Simulation summary

1. Ta2GaC MAX phase (P63/mmc), Pb substituting for Ga, 1 in 8: r2SCAN+SOC density of states within about 0.4 eV of the Fermi level 0.366 states/eV per atom
2. Ni5Si (Pmmn): DFT-PBEsol density of states within about 0.4 eV of the Fermi level 1.245 states/eV per atom, spin polarisation near the Fermi level -4.21 %, shear modulus (Hill average) 84.65 GPa, Young's modulus (Hill average) 227.1 GPa, largest spin moment on one atom 0.060 μB, Poisson's ratio (Hill average) 0.342
3. Sc4Sb2PS (P2/m), Sb_S⁰ defect, 32-atom cell: DFT (LDA) density of states within about 0.4 eV of the Fermi level 0.332 states/eV per atom
4. TiMo2Pt (P42/mmc), neutral Mo vacancy, 32-atom cell: r2SCAN+SOC density of states within about 0.4 eV of the Fermi level 1.025 states/eV per atom
5. Zr5TiZn6 (Cmmm): hybrid DFT (HSE06) density of states within about 0.4 eV of the Fermi level 0.325 states/eV per atom
6. ZrTaMo14 (Cmmm), neutral He interstitial, 32-atom cell: r2SCAN+SOC density of states within about 0.4 eV of the Fermi level 0.533 states/eV per atom
7. Y2HfP3 (I4/mmm), neutral Hf vacancy, 30-atom cell: rev-vdW-DF2 density of states within about 0.4 eV of the Fermi level 0.172 states/eV per atom
8. Au15AgIn4 (P4/mmm): BEEF-vdW density of states within about 0.4 eV of the Fermi level 0.327 states/eV per atom
9. WPd9Zn2 (P4/mmm), In substituting for Pd (site 2 of 4), 1 in 36: DFT (r2SCAN) density of states within about 0.4 eV of the Fermi level 0.524 states/eV per atom
10. Cu2PS4 (I-42m), Sb substituting for P, 1 in 8: MS0 density of states within about 0.4 eV of the Fermi level 0.712 states/eV per atom
11. Ni5InTe (P4/mmm), I_Te defect, 1 in 4: DFT-PBEsol density of states within about 0.4 eV of the Fermi level 0.687 states/eV per atom
12. A15 Ta3Au (Pm-3n): HSE12 density of states within about 0.4 eV of the Fermi level 0.786 states/eV per atom
13. TaWMo6 (P4/mmm), V_Mo⁰ defect (site 1 of 3), 32-atom cell: DFT-PBEsol density of states within about 0.4 eV of the Fermi level 0.614 states/eV per atom
14. TiIr (Cmcm), (010) surface, 12.2 Å film: WC density of states within about 0.4 eV of the Fermi level 1.007 states/eV per atom
15. Sc2Ag3 (I4/mmm), Cd_Ag defect (next to 9 Ag and 5 Sc), 1 in 15: vdW-DF-C09 density of states within about 0.4 eV of the Fermi level 0.727 states/eV per atom
16. CsHg (P-1): HISS density of states within about 0.4 eV of the Fermi level 0.612 states/eV per atom
17. YFeC (P42/mmc): PBEsol+SOC density of states within about 0.4 eV of the Fermi level 0.804 states/eV per atom, largest spin moment on one atom 1.454 μB, largest orbital moment on one atom, in size 0.049 μB
18. Fe4Pt3Ni5 (Pm), V_Fe⁰ defect (next to 2 Fe, 6 Ni and 4 Pt), 24-atom cell: DFT-PBEsol density of states within about 0.4 eV of the Fermi level 1.038 states/eV per atom, spin polarisation near the Fermi level -42.92 %, net spin moment of the cell 28.59 μB, largest spin moment on one atom 2.920 μB
19. TaNbMo2 (Pmmm): AM05 density of states within about 0.4 eV of the Fermi level 0.718 states/eV per atom
20. AuCu5Sn5Bi (P1): AM05 density of states within about 0.4 eV of the Fermi level 0.371 states/eV per atom
21. HfPdIn (P31m): DFT (LDA) density of states within about 0.4 eV of the Fermi level 0.493 states/eV per atom
22. famatinite Cu3SbS4, N_S defect, 25% N: DFT-PBEsol density of states within about 0.4 eV of the Fermi level 0.486 states/eV per atom
23. Zr2Ru3In (P4/mmm): hybrid DFT (HSE06) density of states within about 0.4 eV of the Fermi level 0.295 states/eV per atom
24. HfTaB4 (P6/mmm): BEEF-vdW (remark: doubtful) density of states within about 0.4 eV of the Fermi level 0.245 states/eV per atom
25. La2Mn3RhP4 (P-4m2): mBEEF density of states within about 0.4 eV of the Fermi level 0.760 states/eV per atom
26. Y5NiPb3 (P63/mcm): optB88-vdW density of states within about 0.4 eV of the Fermi level 0.764 states/eV per atom
27. Zr8In4AlGa3 (I4/mmm): DFT (r2SCAN) density of states within about 0.4 eV of the Fermi level 0.556 states/eV per atom, energy of mixing from Zr2InAl and Zr2InGa in the P4/mmm structure 1.682 meV/atom
28. Sc5GeS5 (C2/m), N_S defect (site 2 of 3), 1 in 20: r2SCAN+SOC density of states within about 0.4 eV of the Fermi level 0.195 states/eV per atom
29. V3Mn2Al2 (R-3m): r2SCAN+rVV10 (remark: doubtful) density of states within about 0.4 eV of the Fermi level 0.671 states/eV per atom, spin polarisation near the Fermi level 14.29 %, largest spin moment on one atom 2.769 μB
30. Fe6B2Si (Immm), neutral Fe vacancy (3-fold site), 36-atom cell: DFT-PBEsol density of states within about 0.4 eV of the Fermi level 0.988 states/eV per atom, spin polarisation near the Fermi level -16.28 %, net spin moment of the cell 32.71 μB, largest spin moment on one atom 1.789 μB
31. Ag8Sn3 (C2/m), Sb substituting for Sn (next to 11 Ag and 1 Sn), 1 in 9: HISS density of states within about 0.4 eV of the Fermi level 0.244 states/eV per atom
32. W2Rh3Co3 (P-6m2), neutral W vacancy (site 1 of 2), 24-atom cell: DFT-PBEsol density of states within about 0.4 eV of the Fermi level 1.084 states/eV per atom, spin polarisation near the Fermi level -1.92 %, net spin moment of the cell 1.501 μB, largest spin moment on one atom 0.184 μB